DFT results

PdInGa (space group Pnma) was studied in r2SCAN, where its ρλ along the worst axis equals 20.5 ×10⁻¹⁶ Ω m². BiCoSbO$_{6}$ (space group P4$_{2}$nm, #102) was studied in r²SCAN+U, where its K/μ equals 2.18, its compressional wave velocity equals 6.09 km/s, its transverse sound velocity equals 3.25 km/s, its mean acoustic wave velocity equals 3.63 km/s, its characteristic Debye temperature Θ equals 472 K and its minimum lattice thermal conductivity equals 1.3 W/(m·K). Within r2SCAN, CsBaRhF6 (space group F-43m) is found to have an energy offset between the first and second valence bands of 0.00 eV. SrCuMnTe3 (space group P21/m) was studied in r²SCAN+rVV10, where its magnetic moment on the copper atom equals -0.03 μB and its magnetic moment on the manganese atom equals 4.21 μB. CaAuZnGe2 (space group I-4m2) was studied in r2SCAN, where its bare Drude plasma energy equals 4.93 eV, its lowest of the three principal unscreened plasma energies equals 4.51 eV, its lowest plasmon energy equals 14.39 eV, its absorptance averaged over the solar spectrum in the opaque limit equals 47 %, its luminous transmittance of a 10 nm thick film equals 31 % and its spectral width of the hyperbolic regime equals 0.00 eV. Al (space group R-3m, #166) was studied in r2SCAN, where its interband ε$_{2}$ at 0.5 eV equals 137, its interband ε$_{2}$ at 0.75 eV equals 114, its interband ε$_{2}$ at 1 eV equals 72, its interband ε$_{2}$ at 1.25 eV equals 79, its interband ε$_{2}$ at 1.5 eV equals 49 and its interband ε$_{2}$ at 2 eV equals 17. Within r²SCAN+U, CaFeF$_{4}$ (space group I4/mcm, #140) is found to have a hydrostatic pressure coefficient of the energy gap of 19.6 meV/GPa, a calculated derivative of the band gap with respect to ln V of -1.51 eV, a calculated logarithmic volume derivative of the minimum direct bandgap of -1.62 eV, a logarithmic volume derivative of the magnetic moment of 0.06 and a modulus of hydrostatic compression of 76.9 GPa. Zr$_{3}$PdAl$_{3}$Ge$_{2}$ (space group P-62m, #189) was studied in r2SCAN, where its calculated band gap E$_{g}$ equals 0.00 eV.